DFT results

We ran r²SCAN+SOC on Lu$_{5}$Ge$_{3}$C (space group P6$_{3}$/mcm) and found that its electronic DOS in a window of about ±0.4 eV centered on the Fermi energy is 0.452 states/eV per atom.
We ran rMS-RPBEl on Fe$_{5}$Sn$_{7}$ (space group I4mm) and found that its electronic DOS in a window of about ±0.4 eV centered on the Fermi energy is 0.614 states/eV per atom, its spin polarization P close to the Fermi level is -18.55 % and its maximum local spin moment is 2.447 μ_B.
We ran OFR2 on Ti9Fe2Au16 (space group Imm2) (middle pair) and found that its electronic DOS in a window of about ±0.4 eV centered on the Fermi energy is 0.455 states/eV per atom.
When Li substituting for Al in Nb4AlC3 (space group P63/mmc) (25% Li) is calculated with DFT-HSE06, the electronic DOS in a window of about ±0.4 eV centered on the Fermi energy is 0.246 states/eV per atom.
We ran DFT-HSE06 on Pt5PdZn2 (space group Pbam) and found that its electronic DOS in a window of about ±0.4 eV centered on the Fermi energy is 0.645 states/eV per atom.
We ran DFT-PBEsol on Zn substituting for Al (site 5 of 6) in Al6P5Sb (space group P3m1) (5.56% Zn) and found that its electronic DOS in a window of about ±0.4 eV centered on the Fermi energy is 0.116 states/eV per atom.
When $\mathrm{Ca_{Sn}}$ in diamond cubic Sn (1 in 32) is calculated with DFT-PBEsol, the electronic DOS in a window of about ±0.4 eV centered on the Fermi energy is 0.246 states/eV per atom.
When TbCoC (space group P4$_{2}$/mmc) is calculated with DFT-r2SCAN, the electronic DOS in a window of about ±0.4 eV centered on the Fermi energy is 0.755 states/eV per atom, the spin polarization P close to the Fermi level is -56.24 % and the maximum local spin moment is 5.888 μ_B.
We ran DFT-r2SCAN on neutral $\mathrm{Bi_{As}}$ (5-fold site) in Ba$_{2}$Ag$_{4}$BiAs$_{3}$ (space group P$\bar{4}$m2) (30-atom cell) and found that its electronic DOS in a window of about ±0.4 eV centered on the Fermi energy is 0.276 states/eV per atom.
We ran DFT-PBEsol on Co4NiSi5 (space group P4/m) and found that its electronic DOS in a window of about ±0.4 eV centered on the Fermi energy is 0.570 states/eV per atom, its spin polarization P close to the Fermi level is -3.30 % and its maximum local spin moment is 0.133 μ_B.
When CrSnO2 (space group R-3m) is calculated with DFT-PBEsol, the electronic DOS in a window of about ±0.4 eV centered on the Fermi energy is 0.178 states/eV per atom, the spin polarization P close to the Fermi level is 29.74 % and the maximum local spin moment is 2.554 μ_B.
When $\mathrm{Al_{Ge}}$ (site 1 of 3) in Sr$_{4}$SiGe$_{3}$ (space group Pmm2) (1 in 12) is calculated with rev-vdW-DF2, the electronic DOS in a window of about ±0.4 eV centered on the Fermi energy is 0.398 states/eV per atom.